Task: estimate the HSE06 on r²SCAN geometries result for an O atom (bonded to 4 In; 3.97 Å from the defect) at interstitial H (charge +1; as a hydroxyl; nearest metals Ga at 2.5 Å, In at 2.5 Å, Ga at 2.7 Å, In at 2.7 Å and Ga at 3.0 Å) in amorphous In-Ga-O with In:Ga = 3:1 (remark: such values missed their lab check; a learned potential made the glass; includes a lasting rearrangement of the glass).
Answer: nuclear quadrupole coupling constant C_Q of ¹⁷O 2.51 MHz

Task: estimate the B2GP-PLYP-D3(BJ)//ωB97X-D3(BJ) result for the gas-phase ion-pair formation e⁻ + Sc(OH)(OiPr)2 → Sc(OH)(OiPr)⁺ + OiPr⁻ + e⁻ (remark: not checked against measurements).
Answer: thermochemical threshold Eth(0 K) 9.04 eV

Task: estimate the optB88-vdW//rev-vdW-DF2 result for Ru(C2H5)Cp(CO)2 adsorbed on Ru(0001) precovered with 7.5 CO per nm² (in-plane cell area 1.59 nm²) (remark: the same calculation in rev-vdW-DF2 missed its lab check on clean surfaces).
Answer: chemisorption or physisorption energy (negative if bound) -2.29 eV and weakening of adsorption relative to the clean surface (positive if weaker) 0.35 eV

Q: What does r²SCAN give for a Be_B-Si_B pair in h-BN (at the measured lattice, charge 0, atom: Si with 4 N at 1.62 to 2.01 Å, part of the defect)?
A: The ground-state q_Bader(Si) is 3.04 e.

Q: What does DD-r²SCAN give for an Al_Hf-W_Hf pair in HfZrO4 in Pc (ordered alloy, lowest-energy configuration for each charge state) (remark: the supercell may bias an open shell's anisotropy; not checked against measurements)?
A: The P_min (q = 0), lowest principal value of the elastic dipole tensor Pij (P > 0 for expansion) is -15.8 eV, the middle principal value of the elastic dipole tensor Pij at q = 0 (positive = expands the crystal) is -12.5 eV and the maximum eigenvalue of the elastic dipole tensor Pij for q = 0 (positive = expansive) is -2.2 eV.

Q: What does r²SCAN give for interstitial Re diffusion in hexagonal WC in P-6m2 (remark: not checked against measurements)?
A: The migration barrier within the (001) plane is 1.88 eV, the upper bound on the barrier to 3D long-range migration, Em is 3.89 eV and the solution energy at the highest saddle point, relative to bulk Re is 13.50 eV.

Q: What does HSE06 on r²SCAN geometries give for a Zn atom (neighbours O at 1.92, 1.98 and 2.00 Å; H at 1.60 Å; nearest metal Zn at 2.69 Å; 1.6 Å from the defect) at an O vacancy holding one H (charge -1; as H on metal; the missing O was bonded to 1 In and 3 Zn; nearest metals Zn at 1.9 Å, Zn at 2.1 Å, In at 2.3 Å, Zn at 2.4 Å and Zn at 2.8 Å) in amorphous In-Zn-O with In:Zn = 1:2 (remark: such values missed their lab check; a learned potential made the glass; it may ionize in a larger cell; metals trap two of the electrons, and in HSE06 such forms are almost never as stable as charge +1)?
A: The ⁶⁷Zn quadrupole coupling constant (C_Q) is 18.0 MHz and the electric field gradient asymmetry parameter is 0.66.

Task: estimate the LAK on r²SCAN geometries result for an O atom (neighbours Zn at 2.06 Å (which has 4 O), Zn at 2.08 Å (5 O), In at 2.11 Å (5 O), In at 2.14 Å (4 O); 2.78 Å from the defect) at an O vacancy holding one H (charge 0; as H on metal; the missing O was bonded to 3 In and 1 Zn; nearest metals Zn at 2.3 Å, In at 2.3 Å, In at 2.3 Å, In at 2.6 Å and In at 3.0 Å) in non-crystalline In–Ga–Zn oxide with [In]:[Ga]:[Zn] = 1:3:6 (remark: a learned potential made the glass; it may ionize in a larger cell; this form is never the stable one in HSE06).
Answer: s-channel spin population in the atom's projector augmented-wave sphere 0.007 electrons and α minus β p-electron population in the atom's PAW sphere 0.046 electrons

Task: estimate the DD-r²SCAN result for Cr_B in cubic BAs in F-43m (most stable geometry for each charge state) (remark: not checked against measurements).
Answer: E(+/0) - E_VBM 0.38 eV, pressure dependence of the (+1/0) level above EV, d(ET − EV)/dP 1 meV/GPa and d(EC − ET)/dp, +1/0 level -8 meV/GPa

Q: What does HSE06 give for a N_O-Ti_In pair in bixbyite In2O3 (most stable geometry for each charge state) (remark: not checked against measurements)?
A: The P_min (q = 0), lowest principal value of the elastic dipole tensor Pij (P > 0 for expansion) is -7.5 eV, the middle principal value of the elastic dipole tensor Pij at q = 0 (positive = expands the crystal) is -7.0 eV and the maximum eigenvalue of the elastic dipole tensor Pij for q = 0 (positive = expansive) is -6.5 eV.

Q: What does r²SCAN-D4/SMD//B3LYP-D4 give for the wet-chemical oxidation of SiGe by aqueous H2O2 as modeled at the Si-Si bond of the Si(OH)3-Si(GeH3)3 cluster (3 more waters included explicitly, 1 mol dm⁻³ etchant, oxidation proceeds stepwise) (remark: this method missed its lab check)?
A: The relative Gibbs energy of the pre-reactive complex (25 °C, separated reactants as zero) is 13.8 kJ/mol, the ΔG(INT) vs. separated reactants (adduct, 25 °C) is 54.1 kJ/mol, the TS2 free energy at 25 °C referenced to infinitely separated reactants (Si-O bond making, Si-Si and O-O bond breaking, 2 H transfers) is 50.1 kJ/mol and the Gibbs free energy of the product complex relative to the separated reactants at 25 °C is -500.0 kJ/mol.

Task: estimate the r²SCAN+rVV10 result for the band of the O-H stretch of hydrogen-bonded OH bonded to Hf and Si (one mode per cell) at the reacting site after the step O-HfCl3* + H2 → O-HfHCl2* + HCl (earlier: HfCl4 binds at O-H and loses Cl as HCl) on hydroxylated (101) face of α-cristobalite SiO2 with 4.9 OH nm⁻² present as single silanols (in-plane cell area of 1.6 nm²) (remark: the product may have lower forms).
Answer: average interatomic distance in the bonds that stretch 0.977 angstrom, bond-parallel Cartesian force constant k∥ between the two bonded atoms 43.2 eV/Å² and H-bond length d(H···O) 2.16 angstrom

Task: estimate the HISS result for the O-site F dopant in low-density a-InGaZnO4 (4.75 g/cc) (site-averaged value) (remark: a learned potential made the glass; not checked against measurements; some of its traps are shallow in r2SCAN, and may ionise in a larger cell).
Answer: E_CBM - E(+/-) -0.10 eV

Task: estimate the ωB97X-D3(BJ) result for the product complex of the gas-phase reaction CoCp(CO)2 + SiF(OSiH3)3 → CoF(CO)2 + Si(OSiH3)3(cyclo[CHCHCHCHCH]) (singlet; second reactant: a molecular model of a fluoride; surface modeled: silica).
Answer: distance between the Si and C atoms that become bonded in the reaction 1.88 angstrom and bond order (Mayer) of the Si–C bond formed on going from reactants to products 0.96

Task: estimate the r²SCAN with HSE06 band edges result for Li_Al in cubic Ga3AlP4 in P-43m (ordered phase of the alloy, optimal growth conditions for incorporation, chemical potentials of -1.19 eV (Li) and -1.38 eV (Al) relative to their elemental references) (remark: an unsure finite-size correction; not checked against measurements).
Answer: formation energy E_f of the defect with charge +4 for a Fermi level at the top of the valence band 2.35 eV

Q: What does GGA-PBEsol give for the solute element Ag at the (111)-oriented free surface of cubic Rh in Fm-3m (Ag adsorbed at a terrace fcc site, one atom every 8.0 Å along the step direction, unreconstructed stepped (332) surface with 12.3 Å wide terraces separated by close-packed, {111}-microfaceted B steps) (remark: converged only to about 0.04 eV)?
A: The ΔΦ relative to the clean surface is -0.43 eV.

Task: estimate the r²SCAN result for an O atom (bonded to 3 In; 2.98 Å from the defect) at an O vacancy holding two H (charge +2; as one H on metal and a hydroxyl; the missing O was bonded to 4 In; nearest metals In at 2.1 Å, In at 2.5 Å, In at 2.6 Å, In at 3.1 Å and In at 3.7 Å) in non-crystalline In–Ga–Zn oxide with [In]:[Ga]:[Zn] = 3:1:1 (remark: not checked against measurements; a learned potential made the glass; without the cell's charged background, about 0.2 eV higher per unit of positive charge; with the core hole its sign may differ).
Answer: initial-state O 1s core-level shift (CLS) from the mean O binding energy in the defect-free film 0.00 eV and ΔEB(O 1s, initial state) with respect to the same site in the defect-free cell 0.06 eV

Task: estimate the HISS result for Zn_Ti in anatase TiO2 (overall spin moment 2 μB when the defect charge is +2, 1 μB when it is +1) (remark: the same atoms are lower as another defect; the host itself traps this carrier about as well; this method missed its lab check).
Answer: E(2+/+) - E_VBM 1.13 eV and E_CBM - E(2+/+) 3.33 eV

Q: What does PBEsol on HSE06 geometries give for a Mg_Si-Si_N pair in beta-Si3N4 (charge -2, spin 1/2, on the N site with 3 Si at a mean 1.74 Å, about Cs symmetry, nucleus: Si with 4 N at 1.75 to 1.76 Å, 2.83 Å from the atom with the most spin)?
A: The Voronoi atomic spin population ρ is 0.030 electrons.

Task: estimate the BEEF-vdW on rev-vdW-DF2 geometries result for an ordered monolayer of the carboxylic acid C13H10O2 (R-COOH → RCOO* + H*, R = biphenyl-4-yl, H* on a surface anion) on clean rutile SnO2(110) (4.66 molecules/nm², 2 per cell) (remark: this kind of calculation missed its lab check; sensitive to the slab's thickness; such changes were mostly too negative; not every molecule is bonded to the surface; protons moved, so the layer isn't quite the equation's product).
Answer: WF shift vs. uncoated substrate (flat-band vacuum-level step) -2.78 eV

Task: estimate the PBEsol with a finer k-mesh on r²SCAN+rVV10 geometries result for a wurtzite Ga0.67Sc0.33N(0001) film sandwiched between Ni-terminated NiAl(001) electrodes under short-circuit conditions (8-cation-layer monodomain film, minority cations ordered in zigzag chains, sharp interfaces, CsCl-structure NiAl electrodes strained to the film lattice) (remark: the same calculation in HSE06 missed its lab check).
Answer: electron injection barrier at the electrode from which the polarization points away 1.81 eV, n-type SBH (polarization into the interface) 1.36 eV, EF − EV at the interface that the polarisation points away from 1.23 eV and Φp (P pointing toward the interface) 1.67 eV

Q: What does RPBE ΔSCF on r²SCAN+rVV10 geometries give for a W atom (in F3W; bonded to 3 F, and to 2 W of the surface) of the adsorbed product of the step WF4* → WF3* + F* (earlier: WF6 dissociates at its bond to F, then the fragment gives F to the face) on pristine W(110) (coverage 0.88 × 10¹⁴ cm⁻²) (remark: not checked against measurements; the product may have lower forms; less sure for a transition metal in a compound)?
A: The XPS chemical shift of W 4f7/2 vs. W bonded to 6 F in WF6(g) (adsorbate-free surface work function added) is -8.58 eV.

Task: estimate the HSE06 result for Li_Al in monoclinic InAl7N8 in Cm (atomically ordered alloy, substitution at the 2a Wyckoff site, 4 neighbouring N atoms, average site–N distance 1.91 Å) (remark: a charge may not be stable; the host's gap may be too narrow).
Answer: E(4+/3+) - E_VBM 0.12 eV, E_CBM - E(4+/3+) 4.42 eV, E(3+/2+) - E_VBM 0.28 eV, E_CBM - E(3+/2+) 4.26 eV, E(2+/0) - E_VBM 0.29 eV and E_CBM - E(2+/0) 4.25 eV

Task: estimate the ωB97X-D3(BJ) result for the gas-phase reaction between Hf(CH3O)4 and atomic Br yielding Hf(CH3O)3(HCHO) and HBr by abstraction.
Answer: entropy of reaction at 298 K and 1 bar 61.0 J/(mol K) and ZPE correction to ΔH_rxn -22.4 kJ/mol

Task: estimate the RPBE result for a silicon dangling bond back-bonded to one oxygen and two germanium atoms near the interface of HfO2/SiO2 on Si0.75Ge0.25(001) biaxially strained to match silicon (0.4 Å into the Si0.75Ge0.25 from interface 4, the lower (001) face of Si0.75Ge0.25 against SiO2, total charge 0, reaction: Si• + HF → Si-F + H) (remark: one path at one site in one model; an end point may not be fully relaxed; not checked against measurements).
Answer: reaction energy at infinite separation of reactants and products -0.03 eV

Q: What does a mean-field microkinetic model on optB88-vdW//rev-vdW-DF2 (worse than guessing on published processes) give for thermal ALD of Ti5Si3 on Si/Ti-terminated Ti5Si3(0001) from Ti(N(CH3)2)4, then SiH3N(CH3)2 (doses: 10 Pa for 2 s then 100 Pa for 10 s, with 5 s purges) (remark: this model missed its lab check; the model has no sink for the precursor's carbon, so any that stays limits growth; no growth of Ti5Si3, with solid TiC favoured; that may be false, as this functional puts deposition too far uphill)?
A: The net per-cycle Si growth at 100 °C is 0.00 atoms/nm² and the net per-cycle Ti growth at 100 °C is 0.00 atoms/nm².

Task: estimate the LAK on r²SCAN geometries result for an O atom (bonded to 2 In and 2 Zn; 3.96 Å from the defect) at two interstitial H from a split H2 (charge 0; as one H on metal and a hydroxyl; the metals nearest to either H are Zn at 1.7 Å, Zn at 1.8 Å, In at 2.7 Å, Zn at 2.7 Å and Zn at 2.7 Å) in non-crystalline In–Ga–Zn oxide with [In]:[Ga]:[Zn] = 5:1:6 (remark: such values missed their lab check; a learned potential made the glass).
Answer: nuclear quadrupole coupling constant C_Q of ¹⁷O 3.00 MHz

Q: What does r²SCAN give for Ti substitution for Si at the Σ11 (113)[1-10] symmetric tilt GB in fluorite NiSi2 (replacing Si at the most compressed boundary site, coverage of one solute atom per 0.72 nm²) (remark: not checked against measurements)?
A: The solute segregation energy, referenced to a substitutional site in bulk NiSi2 (negative values favour segregation) is 0.08 eV.

Task: estimate the harmonic transition-state theory on r²SCAN+rVV10//rev-vdW-DF2 result for the elementary step AlH(CH3)2* → Al(CH3)2* + H* on the Al termination of Al3Ta(110) at 8.6 nm⁻² Cl precoverage (in-plane cell area 1.4 nm²) (remark: the same calculation in rev-vdW-DF2 missed its lab check on clean surfaces' barriers; the layer has a lower arrangement that the search missed; the surface itself rearranges; counts from the reactant's rearranged layer; may include a further rebuilding of the surface; the barrier may be too low, as DFT didn't follow the whole path).
Answer: log10 of the reactive sticking probability at 300 °C, assuming no blocking by the layer 0.0

Q: What does HSE06-D3(BJ)//r²SCAN+rVV10 give for the etch step (*Ge)(*Si)(*SiH)GeH + H2O(g) → (*Ge)(*SiH)GeH(OH) + *SiH (H2O breaking the Ge-Si back bond) on H-terminated Si0.5Ge0.5(100)-(2×1) with one H per dimer atom (bond cleavage at the Ge initially bound to H (1.54 Å), Si (2.40 Å), Si (2.46 Å) and Ge (2.44 Å), the broken bond being 2.40 Å long, 1.22 nm² cell) (remark: not checked against measurements; one random arrangement of the alloy)?
A: The energy change on adsorption of the intact reactant (negative if bound) is -0.23 eV and the reaction energy from separated reactants to product is 0.75 eV.

Q: What does optB88-vdW//rev-vdW-DF2 give for BF2 adsorbed on Ir(100) (remark: the same calculation in rev-vdW-DF2 missed its lab check)?
A: The formation energy w.r.t. HF(g) + BH3(g) + H2(g) is -3.93 eV.

Task: estimate the optB88-vdW//rev-vdW-DF2 result for the reaction CH3C(O)CHC(CH2)O* → CH3C(O)CHCCH2* + O* on Si-terminated IrSi(011) (axes b < a < c) precovered with 2.5 OH per nm² (1.57 nm² cell) (remark: the same calculation in rev-vdW-DF2 missed its lab check on clean surfaces' barriers).
Answer: energy barrier for the surface reaction from the adsorbed initial state 1.10 eV, Ea,rev (from separately adsorbed products) 0.37 eV and coverage-induced shift of the transition-state energy from its clean-surface value, both relative to the gas phase -0.16 eV